Crystal, Case, Functional, Vacuum work function [eV]
IrSn4, "(100) film, about 13 Å thick", r²SCAN, 4.31
MoCr8, "(101)-oriented film, t_film ≈ 8 Å, surface ∥ parent {310}_cubic, outermost Cr → W", PBEsol, 4.24